Computed values

Task: estimate the hybrid DFT (HSE06) result for an Al atom occupying a Cd lattice site in CsMg2Cd2As3 (space group Pmmm, #47) (1 in 8) (remark: doubtful: it includes the strain energy of another functional's geometry).
Answer: ΔE_sub 0.28 eV

Task: estimate the vdW-DF result for a Ni atom occupying a Zn lattice site (6-fold site) in Au6Zn8Sn (space group R-3, #148) (1 in 16).
Answer: density of states N(E) averaged over approximately E_F ± 0.4 eV 0.315 states/eV per atom

Q: What does DFT (PBEsol) give for HfCrP (space group Pnma)?
A: The density of states N(E) averaged over approximately E_F ± 0.4 eV is 0.849 states/eV per atom, the spin polarisation near the Fermi level is 32.10 % and the highest spin magnetic moment among all atomic sites is 0.862 μ_B.

Q: What does hybrid DFT (HSE06) give for a LuAuIn(10-10) slab (space group P-62m, #189) (20.0 Å film)?
A: The electron work function is 3.81 eV.

Q: What does hybrid DFT (HSE06) give for a Ga2AlAsTe3(010) slab (space group Cm, #8) (10.2 Å film)?
A: The surface energy per unit area is 0.36 J/m².

Task: estimate the rev-vdW-DF2 result for PbGeSe3 (space group P2/m, #10).
Answer: volumetric mass density 6.809 g cm⁻³, nearest-neighbor distance averaged over all atoms 2.721 angstrom, unit-cell parameter a 7.178 angstrom, unit-cell edge length b 3.946 angstrom, lattice parameter c 9.077 angstrom and conventional-cell β 101.4 deg

Q: What does SevenNet-l3i5 (machine-learned potential) give for CsK3Ag4F12 (space group P422)?
A: The average volume per atom is 17.3 Å³ per atom.

Task: estimate the DFT (LDA) result for YNi5B2 (space group Immm, #71).
Answer: density of states N(E) averaged over approximately E_F ± 0.4 eV 0.529 states/eV per atom

Task: estimate the SevenNet-0 (machine-learned potential) result for Al2YBiO6 (space group Cm, #8).
Answer: average volume per atom 12.0 Å³ per atom

Task: estimate the r2SCAN-L result for the neutral Mg vacancy in Mg2Pd9In (space group P4/mmm, #123) (24-atom cell, from the pure elements) (remark: doubtful: it includes the strain energy of another functional's geometry).
Answer: defect formation enthalpy ΔH_f 2.95 eV

Q: What does DFT (r2SCAN) give for a Si atom occupying a Ge lattice site (site 2 of 2) in ordered K0.5Na0.5AlGe (space group P4mm, #99) (6.25% Si)?
A: The unit-cell parameter a is 4.189 angstrom, the lattice parameter c is 8.111 angstrom, the mean dopant–neighbour distance over the 4 closest atoms is 2.554 angstrom and the volumetric strain based on volume per atom is -0.198 %.

Q: What does hybrid DFT (HSE06) give for a Pb atom occupying a W lattice site in Ba2WO5 (space group Pnma, #62) (1 in 4) (remark: doubtful: it includes the strain energy of another functional's geometry)?
A: The ΔE_sub is 8.94 eV.

Task: estimate the DD-PBE0 result for a S atom occupying an O lattice site (site 1 of 3) in silica (SiO2) (space group Ama2, #40) (1 in 32).
Answer: calculated width of the largest electronic gap close to E_F 8.885 eV and calculated highest occupied to lowest unoccupied eigenvalue gap 8.885 eV
Experimentally, undoped SiO2 (phase not stated) has a band gap of 9.0 eV (indirect).

Task: estimate the r2SCAN+SOC result for In4HgSeTe2 (space group P2/m, #10).
Answer: density of states N(E) averaged over approximately E_F ± 0.4 eV 0.355 states/eV per atom

Q: What does hybrid DFT (HSE06) give for the neutral Zn vacancy (site 1 of 5) in MgZn5S5Se (space group Cm, #8) (36-atom cell)?
A: The calculated width of the largest electronic gap close to E_F is 2.355 eV, the calculated highest occupied to lowest unoccupied eigenvalue gap is 0.000 eV, the total magnetization of the cell is 2 μ_B and the highest spin magnetic moment among all atomic sites is 0.379 μ_B.

Task: estimate the r2SCAN+D3(BJ) result for a sheet of AuAsTe (space group Pca21) (1 layer).
Answer: E_vac − E_VBM 4.87 eV

Q: What does MACE-MPA-0 (machine-learned potential) give for AlInO3 (space group C2/m, #12)?
A: The average volume per atom is 12.2 Å³ per atom.

Task: estimate the hybrid DFT (HSE06) result for a VW8Mo4(10-11) slab (space group R-3m, #166) (3.8 Å film).
Answer: density of states N(E) averaged over approximately E_F ± 0.2 eV 0.788 states/eV per atom

Task: estimate the DFT (r2SCAN) result for Ti12CO3N2 (space group Cmm2, #35).
Answer: volumetric mass density 4.944 g cm⁻³, nearest-neighbor distance averaged over all atoms 2.062 angstrom, unit-cell parameter a 6.997 angstrom, unit-cell edge length b 7.007 angstrom, lattice parameter c 9.075 angstrom and mean separation ⟨d⟩ between carbon and its 6 closest neighbors 2.089 angstrom

Q: What does hybrid DFT (HSE06) give for an As atom occupying a Te lattice site in MgCu2GeTe4 (space group I-42m, #121) (25% As)?
A: The calculated width of the largest electronic gap close to E_F is 0.711 eV and the calculated highest occupied to lowest unoccupied eigenvalue gap is 0.000 eV.

Q: What does vdW-DF3-opt2 give for Na2PbGeCl6 (space group R3, #146)?
A: The E_form is -1.47 eV/atom.

Q: What does hybrid DFT (HSE06) give for the neutral La vacancy (9-fold site) in La3W2N6 (space group I4/mmm, #139) (33-atom cell, from the pure elements) (remark: doubtful: it includes the strain energy of another functional's geometry)?
A: The defect formation enthalpy ΔH_f is 3.42 eV.

Task: estimate the DFT (r2SCAN) result for the (100) surface of IrCo7Ni2 (space group C2/m) (6.2 Å film).
Answer: magnetic moment per atom 1.54 μB/atom

Q: What does PET-OMat-S (machine-learned potential) give for CsMgP (space group P4/nmm)?
A: The average volume per atom is 30.1 Å³ per atom.

Q: What does hybrid DFT (HSE06) give for a PtPd8(001) slab (space group I4/mmm, #139) (7.8 Å film)?
A: The density of states N(E) averaged over approximately E_F ± 0.2 eV is 1.118 states/eV per atom.

Q: What does DFT (r2SCAN) give for a CaAu2Al(11-20) slab (space group R-3m, #166) (8.9 Å film)?
A: The electron work function is 4.02 eV.

Q: What does DFT (PBEsol) give for RuBi2 (space group Pnnm)?
A: The density of states N(E) averaged over approximately E_F ± 0.4 eV is 0.432 states/eV per atom, the Hill shear modulus is 59.57 GPa, the Hill Young's modulus E_H is 150.6 GPa, the Poisson's ratio (Voigt–Reuss–Hill average) is 0.264, the longitudinal wave velocity of the polycrystalline aggregate is 3.899 km s⁻¹ and the transverse elastic wave velocity in the polycrystal is 2.207 km s⁻¹.

Q: What does DFT (LDA) give for an ordered PbS0.6Te0.4(010) slab (space group R-3m, #166) (4.3 Å film)?
A: The calculated minimum direct energy gap is 1.327 eV.

Q: What does DFT (r2SCAN) give for a two-dimensional crystal of SnZrO3 (space group R-3, #148) (2 layers)?
A: The calculated minimum direct energy gap is 3.496 eV.

Task: estimate the SevenNet-0 (machine-learned potential) result for a neutral Pd antisite on the Au site (site 2 of 2) in PdAu4Ag5 (space group P4/mmm, #123) (40-atom cell, from the pure elements).
Answer: defect formation enthalpy ΔH_f -0.13 eV

Task: estimate the DFT (PBEsol) result for Zr3In2Al (space group P4/mmm, #123).
Answer: bulk modulus B 106 GPa

Q: What does DFT (r2SCAN) give for a PbRu2O6(11-20) slab (space group P-31m, #162) (10.5 Å film)?
A: The electron work function is 5.49 eV.